Calculated properties

formula; symmetry; theory; energy spacing of the two uppermost valence bands [eV]
K3HoAc2Se6; C2/m, monoclinic; r2SCAN+rVV10; 0.00
BaSeO4; Pnma; r²SCAN; 0.00
HoBi2O4Br; P4/mmm; r²SCAN; 0.71
RbTl2GeS3; C2/m, monoclinic; r2SCAN+rVV10; 0.05
LaAuTe2; Pbcm; r2SCAN+rVV10; 0.00
K3SnTe3; P21/c, monoclinic; r2SCAN+rVV10; 0.14
RbSrNbSe4; P21/m, monoclinic; r2SCAN+rVV10; 0.02
C6H4N2S3; Cc, monoclinic; r2SCAN+rVV10; 0.00
scheelite-type rubidium pertechnetate; -; r²SCAN; 0.00
La2Ti3O9; P63/m; r²SCAN; 0.03
K3Sm2ErO6; C2/m, monoclinic; r²SCAN; 0.00
CsTi2(PO3F)2(PO4)F2; P2/c, monoclinic; r²SCAN; 0.02